Computed values

compound, space group, functional, remark, result
MoTcO5 (molybdenum technetium oxide), P-62m, r2SCAN+U, the magnetic order is undecided, largest atomic magnetic moment 0.54 μ_B; magnetisation μ0M 0.04 T
Cs3In5Si4O14, P-6m2, r2SCANh, -, computed E_gap 3.00 eV
RhSiSe3Cl, C2/m, r2SCAN+rVV10, -, net magnetic moment μ 0.00 μB per atom
Zr4VMn6Si (zirconium vanadium manganese silicide), P-3m1, r2SCAN, -, largest atomic magnetic moment 3.19 μ_B; magnetisation μ0M 0.69 T; magnitude of the spin polarisation of the Fermi-level density of states 40 %